{"compound": "(11-20) MoRu surface", "space_group": "P-6m2", "system": "8.2-Å-thick slab", "method": "GGA-PBEsol", "workfunction [eV]": 4.24}